Formula; Space group; System; Functional; Remark; Result
C3 Ge1 Si4; P3m1, No. 156; -; DFT-r2SCAN; -; electronic density of states near the Fermi level (within about 0.2 eV) 0.183 states/eV per atom
Al6 Cu2 Ru1; I4/mmm, No. 139; -; DFT-PBEsol; -; electronic density of states near the Fermi level (within about 0.2 eV) 0.396 states/eV per atom
Hf2 N5 Nb1 Zr2; I4/mmm, No. 139; (110) biaxial strain, ε = +2%; optB88-vdW; -; electronic density of states near the Fermi level (within about 0.2 eV) 0.319 states/eV per atom
Al1 Au1 Cu1 Pd1; F-43m, No. 216; at 5 GPa; DFT-PBEsol; -; "electronic density of states near the Fermi level (within about 0.2 eV) 0.310 states/eV per atom; mean magnitude of the group velocity on the Fermi surface 11.18 10⁵ m/s"
Au1 In1 O2; R-3m, No. 166; uniaxial strain ∥ [11-20]: -1%; DFT-PBEsol; -; "electronic density of states near the Fermi level (within about 0.2 eV) 0.167 states/eV per atom; mean magnitude of the group velocity on the Fermi surface 1.951 10⁵ m/s; strain-induced change in total energy 0.658 meV/atom; uniaxial stress (+ tensile, − compressive) -1.225 GPa"
SrAg2ZrSn2; R3m; +1.6% biaxial strain in the (0001) plane, other dimensions held; AM05; -; "electronic density of states near the Fermi level (within about 0.2 eV) 0.202 states/eV per atom; strain-induced change in total energy 6.585 meV/atom; mean in-plane stress (negative in compression) 2.466 GPa"
Ir1 Mo1 O5; Amm2, No. 38; (001) biaxial strain, ε = -2.4%; DFT-PBEsol; -; "electronic density of states near the Fermi level (within about 0.2 eV) 0.262 states/eV per atom; strain-induced change in total energy 29.88 meV/atom; mean in-plane stress (negative in compression) -15.73 GPa"
La3 Tl1; Pm-3m, No. 221; (001) biaxial strain, ε = +2.4%; DFT-r2SCAN; -; "electronic density of states near the Fermi level (within about 0.2 eV) 1.303 states/eV per atom; mean magnitude of the group velocity on the Fermi surface 2.783 10⁵ m/s; strain-induced change in total energy 4.642 meV/atom; mean in-plane stress (negative in compression) 1.178 GPa"
Hf1 N2 W1; P3m1, No. 156; -; PW91; -; "electronic density of states near the Fermi level (within about 0.2 eV) 0.254 states/eV per atom; mean magnitude of the group velocity on the Fermi surface 2.297 10⁵ m/s"
Er1 Pb1 Zn1; F-43m, No. 216; -; DFT-PBEsol; not the ground state; "electronic density of states near the Fermi level (within about 0.2 eV) 2.340 states/eV per atom; mean magnitude of the group velocity on the Fermi surface 0.804 10⁵ m/s; spin polarization near EF -89.37 %; largest atomic spin magnetic moment 2.344 Bohr magnetons"
As2 Cr1 Ni1 Se6; C2, No. 5; at 8 GPa; r2SCAN+rVV10; -; "electronic density of states near the Fermi level (within about 0.2 eV) 0.286 states/eV per atom; spin polarization near EF 2.54 %; largest atomic spin magnetic moment 2.664 Bohr magnetons"
Sb4 Sr1 Zn4 Zr1; P2/m, No. 10; (001) biaxial strain, ε = -1.5%; DFT-PBEsol; -; electronic density of states near the Fermi level (within about 0.2 eV) 0.422 states/eV per atom